Calculated properties

gaseous Ga(vinyl)3 (name: trivinylgallium) was studied in ωB97M-V without VV10//ωB97X-D3(BJ), where its permanent dipole moment equals 0.01 D.
An ordered monolayer of the phosphonic acid C8H19O3P (R-PO(OH)2 → RPO3H* + ½ H2, R = octyl) on clean Au(111) (3.92 molecules per nm², 2 per cell) was studied in optB88-vdW on rev-vdW-DF2 geometries (remark: not checked against measurements; noisy by about 0.05 eV; without the herringbone reconstruction), where its work function of the bare surface equals 5.51 eV.
a proton bound to O at the 180° domain wall on (100) in tetragonal PbTiO3 (with a and b clamped to SrTiO3, charge +1, defect at (0.5, 0, 0.5) of the non-polar parent's cell, one defect per 65 Å² of wall, wall moving held flat) was studied in HSE06 on r2SCAN+rVV10 geometries (remark: not checked against measurements; may not be converged with the cell's length), where its activation energy for motion of an equal area of pristine domain wall equals 0.402 eV.
Ethanol adsorbed on amorphous Ta2O5 with 4.7 OH per nm² (1.27 nm² cell, gas at 10 Pa) was studied in transition-state theory on r2SCAN+rVV10 (remark: not checked against measurements; one patch of a glass that a learned potential made; the slab has a lower form), where its log10 θ_mol,eq (fractional, non-reactive) at 250 °C equals -2.2.
A surface Ga atom (bonded to 4 N; 0.8 Å below the surface's top heavy atom; one of 6 alike) of bare GaN(10-10) was studied in r2SCAN ΔSCF on r2SCAN+rVV10 geometries (remark: its lab check passed, but had no case like this; its calibration, in a metal, may not carry over), where its Ga 2p3/2 core-electron binding energy (CEBE) relative to vacuum after calibration to a single measured line equals 1121.22 eV.
the gas-phase ion-pair formation e⁻ + HfCl3(NHtBu) → HfCl3⁻ + NHtBu⁺ (rearranged) + e⁻ was studied in PBE0-D3(BJ)//ωB97X-D3(BJ) (remark: not checked against measurements), where its Eth (thermochemical, 0 K) equals 8.19 eV.
Within HSE06 on r2SCAN+rVV10 geometries, a free-standing (001) film of 4 cation layers cut from polar orthorhombic (Pca21) ZrO2 (polar axis c, with 2 H2O taken up on each face and 1 × (H⁺ taken off on the positive face and H⁺ added on the negative face) per 27 Å² cell) (remark: not checked against measurements; sensitive to the arrangement of H; the k-mesh can miss a band edge) is found to have an ionization energy at the positive polar face of 6.80 eV, an IP (P⁻ surface) of 6.34 eV, an electron affinity (positive polarization face) of 1.28 eV, an electron affinity of the negative polar surface of 0.81 eV and a calculated VBM–CBM gap (counting any surface states) of 5.5 eV.
the gas-phase ligand exchange Ir(C2H4)2Cp + AlH3 → IrH(C2H4)2 + AlH2Cp was studied in ωB97X-D3(BJ), where its TS entropy at 298 K and 1 bar relative to separated reactants (singlet pathway, step 1 of 2) equals -159.2 J/(mol K) and its ZPE contribution to ΔH‡ referenced to infinitely separated reactants (singlet channel, step 1 of 2) equals 6.0 kJ/mol.
Within HSE06 (relaxed in HSE06), V_OH defect (one H inside an O vacancy) in a-In-Ga-Zn-O with In:Ga:Zn = 4:2:3 (remark: a learned potential made the glass; not checked against measurements) is found to have a site-to-site standard deviation of the H incorporation energy into the vacancy from H₂ gas, per H, q = 0 (empty) and q = +1 (filled), EF at the CBM of 0.29 eV and a site-to-site standard deviation of the H incorporation energy into the vacancy from H₂ gas, per H, q = +2 (empty) and q = +1 (filled), EF at the CBM of 0.31 eV.
An O atom (bonded to 1 Ga and 3 Zn; to 1 In, 1 Ga and 2 Zn without the defect; 2.13 Å from the defect) at interstitial H (charge -1; as a hydroxyl; nearest metals Zn at 2.3 Å, Zn at 2.5 Å, In at 2.6 Å, In at 2.6 Å and Ga at 3.0 Å) in InGaZnO₄ quenched into the amorphous state at 3 K ps⁻¹ was studied in LAK on r2SCAN geometries (remark: such values missed their lab check; a learned potential made the glass; it may ionize in a larger cell; metals trap two of the electrons, and in HSE06 such forms are almost never as stable as charge +1), where its C_Q (e²qQ/h) of ¹⁷O equals 1.57 MHz.
CF₃(ads) → CF₂(ads) + F(ads) on the W(110) surface was studied in r2SCAN+rVV10//rev-vdW-DF2 (remark: the same calculation in rev-vdW-DF2 missed its lab check; further bonds break past the saddle), where its activation energy from the adsorbed reactant equals 0.07 eV.
Within rev-vdW-DF2//r2SCAN+rVV10, the reaction HfCp2Cl2 → C10H9Cl2Hf* + H* (by C-H scission; HfCp2Cl2 = dichlorobis(cyclopentadienyl)hafnium) at a full inhibitor layer of acetic acid (bound by AcOH → C2H3O2* + ½ H2; 7.6 per nm²) on bare Ru(0001) (1.57 nm² cell) (remark: not checked against measurements; a surface atom is drawn up, over an unknown barrier; from a constrained structure, not a true saddle) is found to have a transition-state energy relative to the separated reactants of 5.83 eV, a surface reaction barrier starting from the adsorbed state of 6.22 eV and a shift of the transition-state energy by the inhibitor, inhibited less uninhibited surface, each at its best site of 7.43 eV.